First-principles data

monoclinic ordered MgGeP$_{0.5}$Sb$_{0.5}$As (C2) was studied in DFT-r2SCAN, where its E$_{form}$ equals -0.3 eV per atom. Within DFT-PBEsol, monoclinic AlCo$_{2}$CrY$_{2}$ (C2/m) is found to have an E$_{form}$ of -0.1 eV per atom. orthorhombic Ni$_{3}$PtV$_{6}$ (Amm2) was studied in DFT-PBEsol, where its E$_{form}$ equals -0.2 eV per atom. Within DFT-r2SCAN, monoclinic C$_{3}$Cr$_{2}$Hf$_{2}$ (C2/m) is found to have an E$_{form}$ of -0.6 eV per atom.